With DFT-HSE06, we obtain for the Mn-vacancy pair (Mn_Ga–Vac_Ga) in wurtzite gallium mononitride (space group P63mc) (μ_tot(q = -2) = 3 μB, μ_tot(q = -3) = 4 μB) (remark: such energies were too low in their lab check) a vertical emission energy for radiative capture of an electron by the defect in charge state -2 of 0.18 eV, a Franck-Condon photoionization energy for electron release from charge -3 of 1.50 eV, a vertical transition energy for radiative hole capture, initial charge state -3 of 1.71 eV and a vertical valence-band-to-defect transition energy, initial charge -2 of 3.03 eV.

Calculations on a substitutional P impurity at the Hf site in monoclinic hafnium dioxide (net spin moment: 0 μB for charge +1, 1 μB for charge 0, metastable defect configuration for charge +1) with DFT-HSE06 (remark: one charge is never the lowest (negative U); the host also self-traps holes; such energies were too low in their lab check) yield a vertical transition energy for radiative hole capture, initial charge state 0 of 0.49 eV.

With DD-r2SCAN, we obtain for a substitutional Cr impurity at the Ga site in indium gallium zinc oxide (space group P2/m) (cation-ordered structure, total magnetic moment 2 μB for q = +1 and 3 μB for q = 0) (remark: such values missed their lab check) a vertical emission energy for radiative capture of an electron by the defect in charge state +1 of 0.36 eV, a Franck-Condon photoionization energy for electron release from charge 0 of 3.24 eV, a vertical transition energy for radiative hole capture, initial charge state 0 of 0.85 eV and a vertical valence-band-to-defect transition energy, initial charge +1 of 3.72 eV.

With DD-r2SCAN, we obtain for a substitutional F impurity at the O site in α-quartz silicon(IV) oxide (net spin moment: 1 μB for charge 0, 0 μB for charge -1, metastable defect configuration for charge -1) (remark: one charge is never the lowest (negative U); such values missed their lab check) a vertical emission energy for radiative capture of an electron by the defect in charge state 0 of 0.88 eV, a Franck-Condon photoionization energy for electron release from charge -1 of 4.26 eV, a vertical transition energy for radiative hole capture, initial charge state -1 of 6.32 eV and a vertical valence-band-to-defect transition energy, initial charge 0 of 9.70 eV.

With DFT-HSE06, we obtain for the Pt-Na pair (Pt_Si–Na_i) in elemental silicon-I (μ_tot(q = +1) = 0 μB, μ_tot(q = 0) = 1 μB) (remark: the spin is unsure; such energies were too low in their lab check) a vertical emission energy for radiative capture of an electron by the defect in charge state +1 of 0.47 eV, a Franck-Condon photoionization energy for electron release from charge 0 of 0.77 eV, a vertical transition energy for radiative hole capture, initial charge state 0 of 0.37 eV and a vertical valence-band-to-defect transition energy, initial charge +1 of 0.67 eV.

With HISS, we obtain for a vacancy of N next to a vacancy of Si in beta-Si3N4 (space group P63/m) (on the N site with 3 Si neighbours at a mean 1.73 Å, net spin 1 μB at charge 0 and 0 μB at charge -1, in a metastable form at charge -1) (remark: such values missed their lab check) a vertical emission energy for radiative capture of an electron by the defect in charge state 0 of 3.38 eV, a Franck-Condon photoionization energy for electron release from charge -1 of 5.38 eV, a vertical transition energy for radiative hole capture, initial charge state -1 of 1.24 eV and a vertical valence-band-to-defect transition energy, initial charge 0 of 3.25 eV.

Calculations on a substitutional Co impurity at the Zr site in monoclinic zirconium oxide (space group P21/c) (μ_tot(q = -1) = 4 μB, μ_tot(q = -2) = 3 μB) with DD-r2SCAN (remark: such values missed their lab check) yield a vertical emission energy for radiative capture of an electron by the defect in charge state -1 of 2.54 eV and a Franck-Condon photoionization energy for electron release from charge -2 of 4.58 eV.

Calculations on a substitutional As impurity at the O site in β-gallia (space group C2/m) (at the O site with 3 Ga neighbors (average distance 1.91 Å), spin moment 1 μB in the 0 charge state and 0 μB in the -1 charge state) with HISS (remark: one charge is never the lowest (negative U); such values missed their lab check) yield a vertical emission energy for radiative capture of an electron by the defect in charge state 0 of 0.58 eV and a Franck-Condon photoionization energy for electron release from charge -1 of 2.95 eV.

Calculations on a vacancy of Ge next to interstitial F in diamond-cubic Ge (space group Fd-3m) (net spin 0 μB at charge +1 and 1 μB at charge 0) with DFT-HSE06 (remark: such energies were too low in their lab check) yield a vertical emission energy for radiative capture of an electron by the defect in charge state +1 of 0.58 eV and a vertical valence-band-to-defect transition energy, initial charge +1 of 0.22 eV.

With HISS, we obtain for O on C's site in 4H-SiC (space group P63mc) (on the hexagonal site of C, net spin 0 μB at charge +2 and 1 μB at charge +1) (remark: such values missed their lab check) a vertical emission energy for radiative capture of an electron by the defect in charge state +2 of 0.62 eV, a Franck-Condon photoionization energy for electron release from charge +1 of 2.07 eV, a vertical transition energy for radiative hole capture, initial charge state +1 of 1.61 eV and a vertical valence-band-to-defect transition energy, initial charge +2 of 3.06 eV.

Calculations on a substitutional Mn impurity at the La site in A-type lanthanum(III) oxide (net spin moment: 3 μB for charge +1, 4 μB for charge 0, metastable defect configuration for charge 0) with DFT-r2SCAN (remark: one charge is never the lowest (negative U); the host also self-traps holes; such energies were too low in their lab check) yield a vertical transition energy for radiative hole capture, initial charge state 0 of 0.20 eV and a vertical valence-band-to-defect transition energy, initial charge +1 of 2.92 eV.

With DD-r2SCAN, we obtain for a substitutional Mn impurity at the Si site in zinc blende Si0.5Ge0.5 (ordered alloy, total magnetic moment 2 μB for q = +1 and 3 μB for q = 0) (remark: may be a broken-symmetry spin state; such values missed their lab check) a vertical emission energy for radiative capture of an electron by the defect in charge state +1 of 0.95 eV, a Franck-Condon photoionization energy for electron release from charge 0 of 1.06 eV and a vertical valence-band-to-defect transition energy, initial charge +1 of 0.15 eV.

Calculations on a substitutional Cu impurity at the Hf site in ordered Hf0.5Zr0.5O2 (space group Pc) (μ_tot(q = -1) = 2 μB, μ_tot(q = -2) = 1 μB) with DD-r2SCAN (remark: such values missed their lab check) yield a vertical emission energy for radiative capture of an electron by the defect in charge state -1 of 3.44 eV and a Franck-Condon photoionization energy for electron release from charge -2 of 5.49 eV.